DFT results

Formula, Symmetry, Functional, Result
Ba3Mg2Zn, P4/mmm, r2SCAN meta-GGA, volume 39.1 Å³/atom
RbLiPtCl6, P312, r2SCAN+rVV10, mean Bader charge (Rb) 0.89 e; mean Bader charge (Li) 0.91 e; mean Bader charge (Pt) 1.10 e; mean Bader charge (Cl) -0.48 e
Pd8AuSb2, C2/m, r2SCAN meta-GGA, mean Bader basin volume (Pd) 16.1 Å³; mean Bader basin volume (Au) 18.5 Å³; mean Bader basin volume (Sb) 16.9 Å³
NiAuTe4, P2/m, r2SCAN+rVV10, volume 24.9 Å³/atom
La2PdGa7, P4mm, r2SCAN meta-GGA, interband ε2 (3 eV) 17; interband ε2 (5 eV) 7.6
Tl2Fe2Br7, Cm, r2SCAN+U+rVV10 shifted to the HSE06 gap, computed onset above band gap 0.12 eV; onset of direct absorption at 10 per μm 3.20 eV; direct absorption at 589 nm 0.00 per μm; efficiency of an ideal solar cell 0.5 μm thick by direct absorption 11.3 %
V2O3F, Cmcm, r2SCAN+U shifted to the HSE06 gap, refractive index at 589 nm (along a) 3.37; refractive index at 589 nm (along b) 2.99; refractive index at 589 nm (along c) 3.16
Mo5Pt4, I4/mmm, r2SCAN meta-GGA, shear modulus 111 GPa; Young's modulus 294 GPa; Poisson ratio 0.32; density 15.2 g/cm³; hydrostatic bulk modulus 277 GPa; universal anisotropy index 1.3
Sc8Te, P-62m, r2SCAN meta-GGA, interband ε2 (3 eV) 8.5; interband ε2 (5 eV) 5.4
Ca3NiPd2Pt6, R-3m, r2SCAN meta-GGA, elastic constant (C11) 255 GPa; elastic constant (C12) 109 GPa; elastic constant (C13) 82.6 GPa; elastic constant (C33) 243 GPa; elastic constant (C44) 48.4 GPa; elastic constant (C14) 6.5 GPa
Ca3In2Br8, C2/m, r2SCAN+rVV10, field gradient Vzz (In) -2.05 ×10²¹ V/m²; field gradient's asymmetry (In) 0.00; quadrupole coupling size (In) 38.2 MHz; highest NQR line (In) 6.37 MHz
SrAgIn3, I4mm, r2SCAN meta-GGA, mean Bader basin volume (Sr) 21.6 Å³; mean Bader basin volume (Ag) 26.9 Å³; mean Bader basin volume (In) 28.4 Å³
TiTa2Rh9, P4/mmm, r2SCAN meta-GGA, reflectance (450 nm) 61 %; reflectance (550 nm) 62 %; reflectance (633 nm) 63 %; reflectance (650 nm) 62 %
GdBi2AuO6, P2/m, r2SCAN meta-GGA, hole mass (at 20° from [10−1]) 0.64 m_e; hole mass (at 12° from [101]) 1.3 m_e; hole mass (along b) 1.9 m_e
Y2Rh5SnSi2, P4/mbm, r2SCAN meta-GGA, bulk modulus 161 GPa
Ba2Ag3InGe4, P-4m2, r2SCAN meta-GGA, energy of formation -0.35 eV/atom